DFT results

* BiTe2 in C2/m, sheet, 1 layer: PBEsol+D3(BJ) (remark: doubtful: it includes the strain energy of another functional's geometry) formation energy 0.2 eV/atom
* BaSr2Zr2PbO9 in P3m1: PBEsol mean electron effective mass 0.71 m_e
* cadmium diarsenide(001) slab in P4_12_12, tetragonal, 10.3 Å film: HSE06 surface energy 0.3 J/m2
* magnesium methanide(111) slab in Fm-3m, cubic, 18.8 Å film: HSE12s (remark: doubtful: it includes the strain energy of another functional's geometry) surface energy 1.0 J/m2
* WMoC in P-3m1: PBEsol lowest optical phonon at the zone centre (negative if imaginary) 78.73 cm⁻¹
* SrLaPt2P2 in P-3m1, (11-20) surface, 4.1 Å film: HSE06 work function 3.5 eV
* YCuSTe in R-3m, rhombohedral, silver at the copper position, 25% Ag: PBEsol0 computed widest gap near the Fermi level 2.678 eV, computed gap between filled and empty levels 2.678 eV
* BaLaAl2O6 in Fm-3m, cubic, potassium at the lanthanum position, 1 in 4: PBEsol substitution energy 7.8 eV
* Hf2Co4Ga3 in C2/m, monoclinic: HSE06 density of states within about 0.2 eV of the Fermi level 0.252 states/eV per atom, spin polarisation near the Fermi level -23.63 %, largest spin moment on one atom 1.485 μB
* Nb2Te3 in C2/m, (010) surface, 3.6 Å film: HSE06 computed band gap 0.6 eV
* YScSe2 in R-3m, rhombohedral, sulfur at the selenium position, 1 in 14: LDA density of states within about 0.4 eV of the Fermi level 0.528 states/eV per atom
* Co2Pd(10-10) slab in P-62m, hexagonal, 15.5 Å film: HSEsol work function 4.4 eV
* TiPd7Cu4(10-10) slab in P-3m1, trigonal, 3.7 Å film: HSE06 (remark: doubtful: it includes the strain energy of another functional's geometry) surface energy 1.6 J/m2
* CsCl-type LaAg: MACE-MPA-0 (machine-learned potential) formation energy -0.3 eV/atom
* Rb2CaZn2S4 in C2/m, monoclinic: r²SCAN+D4 (remark: doubtful) hole mass (harmonic mean over directions) 1.013 m_e
* ZnN6 in C2, monoclinic, iron at the zinc position, 1 in 4: r2SCAN net spin moment of the cell 4 μB, largest spin moment on one atom 3.314 μB
* La6Ru6ZnCd2 in Immm, orthorhombic: r2SCAN formation energy -0.2 eV/atom
* Mg10Zn3Ga3 in P-62m, hexagonal, tin at the magnesium position (next to 3 Ga, 2 Mg and 3 Zn), 1 in 20: r²SCAN+rVV10 (remark: doubtful: it includes the strain energy of another functional's geometry) substitution energy 0.5 eV
* BaCaAg2Te2F2 in P4mm, tetragonal: HSE06 computed band gap 2.2 eV
* Cs3Li2Br5 in Imm2: HISS computed widest gap near the Fermi level 5.955 eV, computed gap between filled and empty levels 5.955 eV
* ScNbSi(100) slab in P4/nmm, tetragonal, 9.6 Å film: optB86b-vdW density of states within about 0.2 eV of the Fermi level 1.147 states/eV per atom
* BaAg2O2 in I4_1/amd, tetragonal: PBEsol formation energy -1.2 eV/atom
* Sc2IrNi3 in R-3m, rhombohedral, lanthanum at the scandium position, 1 in 8: PBEsol substitution energy 0.8 eV
* Fe3CoNi12 in Amm2, orthorhombic: EAM (force field) shear modulus (Hill average) 72.85 GPa, Young's modulus (Hill average) 190.6 GPa, highest zone-centre vibration of the computed cell 314.5 cm⁻¹, energy of mixing from CoNi3 and FeNi3 in the I4/mmm structure -1.595 meV/atom, Poisson's ratio (Hill average) 0.308, longitudinal speed of sound in a polycrystal 5.480 km/s
* Tl2PdHgCl6 in C2/m, monoclinic: r2SCAN formation energy -0.9 eV/atom
* SrMg6Au4 in P-6m2, hexagonal, neutral vacant magnesium site (12-fold site), 33-atom cell, from the pure elements: vdW-DF3-opt2 (remark: doubtful: it includes the strain energy of another functional's geometry) formation energy 1.2 eV
* CsAuTe2Se in C2/c, neutral Cs vacancy, 40-atom cell: r2SCAN mean outward shift of the defect site's first shell of neighbours -0.087 Å, largest shift of a host atom 0.904 Å
* ReGaSi in P4/nmm, tetragonal, aluminum at the gallium position, 1 in 16: r2SCAN computed widest gap near the Fermi level 0.344 eV, computed gap between filled and empty levels 0.344 eV
* MgLa2Al in Fm-3m, cubic: HSE06 density of states within about 0.2 eV of the Fermi level 0.600 states/eV per atom, mean Fermi velocity 3.153 10⁵ m/s
* monoclinic scandium oxide fluoride(010) slab, 10.2 Å film: HSE06 electron affinity 1.2 eV
* WMoSe2Te2 in Pmm2, orthorhombic: RS-DDH computed widest gap near the Fermi level 1.107 eV, computed gap between filled and empty levels 1.107 eV
* Ag6GaAl in P4/mmm, neutral O interstitial, 32-atom cell, from the pure elements: N12 (remark: doubtful: it includes the strain energy of another functional's geometry) formation energy -1.3 eV